DFT results

[DFT-HSE06] monoclinic Cd4SSe2Te in P2/m (remark: without LO-TO splitting): highest Γ-point phonon frequency = 178 cm⁻¹
[DFT-PBEsol] monoclinic CsKCd2SPo2 in Cm, +3.6% equibiaxial strain in (001), other strain components zero: lowest zone-center optical phonon frequency (negative if imaginary) = 34.05 cm⁻¹